{"formula": "gas-phase metathesis reaction Ti(N(CH₃)₂)4 + SiH₂Cl₂ ⟶ TiH(N(CH₃)₂)3 + SiHCl₂N(CH₃)₂", "xc": "PW6B95-D3(BJ)//ωB97X-D3(BJ)", "remark": "not checked against measurements", "enthalpy change from reactants to products at 298 K [kJ mol⁻¹]": 18.5}